PBEsol run on Pb5S2Se3 (I4/mmm) (remark: doubtful: the gap is so narrow that the bands may be inverted) finished: directionally averaged hole effective mass (harmonic mean) = 0.105 mₑ
HSE06 run on Mo3TiSe2Te6 (P3m1), uniaxial strain ε = +1% along [1-100] finished: near-Fermi-level density of states (DOS, window half-width ≈ 0.4 eV) = 0.123 states/eV per atom